compound	symmetry	functional	lowest optical phonon at the zone centre (negative if imaginary) [cm⁻¹]
Y4PN3	Pm-3m, cubic	optB88-vdW	-61.85